Simulation summary

ωB97X-D3(BJ) gives the gas-phase reaction Mo(CH2CHCH2)4 + HI → Mo(CH2CHCH2)3I + CH3CHCH2 a r(Mo–C) of the reacting bond in the first reactant of 2.29 Å, a Mayer bond order in reactant 1 of the Mo–C bond involved in the reaction of 1.93, a Hirshfeld partial charge on the Mo atom of the first reactant of 0.48 e, a r(H-I) for the reacting bond of reactant 2 of 1.61 Å and a second-reactant Mayer bond order for the H–I bond that undergoes reaction of 0.99.

ωB97X-D3(BJ) predicts that the gas-phase reaction MoH2Cp2 + Si(OCH3)(OSiH3)3 → MoH2(CH3O)Cp + Si(OSiH3)3(cyclo[CHCHCHCHCH]) (second reactant: a molecular model of a methoxy group; surface modeled: silica) has a r(Mo–C) of the reacting bond in the first reactant of 2.22 Å, a Mayer bond order in reactant 1 of the Mo–C bond involved in the reaction of 2.41, a Hirshfeld partial charge on the Mo atom of the first reactant of 0.35 e, a r(Si-O) for the reacting bond of reactant 2 of 1.62 Å, a second-reactant Mayer bond order for the Si–O bond that undergoes reaction of 1.24 and a Si Hirshfeld charge (reaction site, second reactant) of 0.6 e.